crystal, space group, functional, remark, "DD-r²SCANH direct–fundamental gap difference Eg,dir − Eg [eV]"
garnet-type Na3Sc2V3O12, -, DD-r2SCANH, -, 0.00
La3In5O12, "Ia-3d, #230", DD-r2SCANH with spin-orbit coupling, -, 0.00
calcite-type indium borate, "R-3c, #167", DD-r2SCANH with spin-orbit coupling, -, 0.50
Ca2SnO4, Pbam, DD-r2SCANH with spin-orbit coupling, -, 0.11
Hf2GeAsS4, "P-3m1, #164", DD-r2SCANH with spin-orbit coupling, -, 0.71
Al2Ge2TeO10, "P4_2/mnm, #136", DD-r2SCANH with spin-orbit coupling, -, 0.00
Ag2Al2Te3S, "C2, #5", DD-r2SCANH with spin-orbit coupling, -, 0.00
Y3AgCu2Se6, P31m, DD-r2SCANH with spin-orbit coupling, -, 0.31
Ca2Al6O11, "Pnnm, #58", DD-r2SCANH, -, 0.00
NaSiB6, "Cmce, #64", DD-r2SCANH, -, 0.32
K4LiMg2GaAs4, "I-42m, #121", DD-r2SCANH with spin-orbit coupling, -, 0.04
KNaTlGaF6, "P4_2/mmc, #131", DD-r2SCANH with spin-orbit coupling, -, 0.06
rutile titanium dioxide, -, DD-r2SCANH, -, 0.00
Li3Ag4Cd6In7S20, "I-4, #82", DD-r2SCANH with spin-orbit coupling, -, 0.03
Na2LiY2B3N6, "Pn-3m, #224", DD-r2SCANH with spin-orbit coupling, -, 0.00
monoclinic lanthanum tantalate, -, DD-r2SCANH with spin-orbit coupling, -, 0.09
β-tellurium trioxide, -, DD-r2SCANH with spin-orbit coupling, -, 0.01
Sr3Al2O5Te, "P4/mmm, #123", DD-r2SCANH with spin-orbit coupling, -, 0.07
lead-tin yellow type I (Pb2SnO4), "P4_2/mbc, #135", DD-r2SCANH with spin-orbit coupling, -, 0.04
Mg15Te4Se11, "P3m1, #156", DD-r2SCANH with spin-orbit coupling, -, 0.00
tetragonal barium molybdate, -, DD-r2SCANH with spin-orbit coupling, -, 0.00
La2SmO3I3, "Cmme, #67", DD-r2SCANH, 4f levels left out, 0.02
Ti2Co2GeTe, "P-4m2, #115", DD-r2SCANH with spin-orbit coupling, -, 0.02
ZnSO4, Pnma, DD-r2SCANH with spin-orbit coupling, -, 0.09
CsInW2O8, "P-3m1, #164", DD-r2SCANH with spin-orbit coupling, -, 0.09
LiAgSiS3, "C222_1, #20", DD-r2SCANH with spin-orbit coupling, -, 0.00
CdIn2SnP4, "I-42m, #121", DD-r2SCANH with spin-orbit coupling, -, 0.00
NiAs-type magnesium selenide, "P6_3/mmc, #194", DD-r2SCANH with spin-orbit coupling, -, 0.10
Al3O4(OH), "P-1, #2", DD-r2SCANH, -, 0.00
defect chalcopyrite cadmium aluminum selenide, -, DD-r2SCANH with spin-orbit coupling, -, 0.00
BaLuGaO4, Pnma, DD-r2SCANH with spin-orbit coupling, -, 0.00
HgBeTe2, "I-42d, #122", DD-r2SCANH with spin-orbit coupling, -, 0.00